HSE06-D3//r²SCAN+rVV10 predicts that CHF₃ on the 2×1 reconstructed Si(100) surface terminated by one H per dimer atom (intact molecule, surface coverage 0.85 nm^-2) (remark: not checked against measurements) has an adsorption energy, defined as E(adsorbate/surface) − E(surface) − E(free adsorbate) of -0.16 eV.
RPBE//r²SCAN+rVV10 gives the reaction Si* + TaF5(g) → [1 Ta in Si's place, with 1 F adsorbed]* + SiF4(g) at a top Si atom (originally bonded to 4 O) on amorphous SiO₂ with 1.4 free OH per nm² (in-plane supercell area: 1.45 nm2) (remark: not checked against measurements; one patch of a glass that a learned potential made; the site is in a strained three-membered ring; the surface is metastable, as it has a lower form) a reaction energy of the conversion of -0.58 eV.
r²SCAN with semicore states gives an In atom (bonded to 5 O at 2.06 to 2.22 Å) in a-InGaZnO₄ at a low density of 4.75 g/cm³ (pristine, quenched model 3) (remark: such values missed their lab check, which had only other elements; a learned potential made the glass) a ¹¹⁵In quadrupolar coupling constant C_Q of 208 MHz.
r²SCAN+rVV10 on rev-vdW-DF2 geometries gives an ordered monolayer of the phosphonic acid C4H11O3P (R-PO(OH)2 → RPO3H* + H*, R = butyl, H* on a surface anion) on HfO₂(001) (monoclinic, clean surface) (remark: this kind of calculation missed its lab check; at one density or more, includes a rearrangement of the surface; at one density or more, protons moved, so the layer isn't quite the equation's product) a packing density with the lower energy per molecule (2.53 vs. 3.79) of 2.53 molecules/nm².
rev-vdW-DF2 gives CH₃CHCH₂(ads) on Mo(321) a zero-point energy change on adsorption (ΔZPE) of -0.04 eV, a sum of net atomic Bader charges over the adsorbate of -0.64 e, a work function shift on adsorption at 1 adsorbate per 1.11 nm² of -0.44 eV and a wavenumber of the stiffest harmonic adsorbate mode of 3029 cm^-1.
RPBE ΔSCF on r²SCAN+rVV10 geometries gives an O atom (in C5CrO5; bonded to C; one of 3 alike) of reacted Cr(CO)6 (split into C5CrO5 (on Ru) and CO (on Ru)) on Ru(0001), with a quarter layer of O in hcp hollows (2×2) (coverage 0.99 per nm²) (remark: its lab check passed, but had no case like this; other products may be lower) an O 1s binding energy (referenced to the Fermi level, calibrated to one measured line) of 532.30 eV.
HSE06 on r²SCAN+rVV10 geometries predicts that wurtzite AlN alloyed with Ca and Hf at 12.5% and 12.5% of the cation sites, respectively (stress-free, single Al₃₆Ca₆Hf₆N₄₈ special quasirandom structure, collective polarization reversal through the hexagonal-BN-like intermediate) has a calculated VBM–CBM gap (at the transition state) of 2.62 eV.
harmonic transition-state theory on optB88-vdW//rev-vdW-DF2 gives the reaction SiH2OCH(CH3)2* → SiHOCH(CH3)2* + H* on Si-terminated C49-TiSi2(021) (axes a < c < b) (remark: the same calculation in rev-vdW-DF2 missed its lab check on barriers; the surface itself rearranges) a log₁₀(k_−1/s⁻¹), reverse step, per site with θ = 1 for each reacting adsorbate, T = 300 °C of 8.7.